First-principles data

## Al0.25Ga0.75N coherently grown on (0001)-oriented GaN, N vacancy (charge +1; 3.6 Å into the GaN from the interface at the N face (000-1) of GaN; nearest its centre are Ga at 2.0 Å, Ga at 2.0 Å and Ga at 2.0 Å) in a stack
PBEsol on HSE06 geometries results
remark: atoms' shifts narrowly missed their lab check; one small model of the interface; the alloy is an ordered stand-in
defect-induced Ga 2p core-level binding energy shift (initial-state approximation, mean of 3 atoms at 2.0 Å from the defect centre, lower-valued of 2 groups there): 0.91 eV
defect-induced ΔE_B(Ga 2p) (initial state, one atom 2.0 Å from the defect center, higher of 2 distinct values there): 0.99 eV
defect-induced N 1s core-level binding energy shift (initial-state approximation, mean of 9 atoms at 3.2 Å from the defect centre, lower-valued of 2 groups there): 0.45 eV
defect-induced N 1s core-level binding energy shift (initial-state approximation, mean of 3 atoms at 3.2 Å from the defect centre, higher-valued of 2 groups there): 0.52 eV
initial-state Ga 2p BE with the defect minus that without it, for one atom 3.2 Å from the defect center: 0.33 eV